* Al4Sb3As (space group P-43m, no. 215), cobalt interstitial (Co_i), ordered alloy: HSE06 hybrid DFT minimum Co–Al interatomic distance in charge state +1 2.73 Å, minimum Co–Al interatomic distance in charge state 0 2.73 Å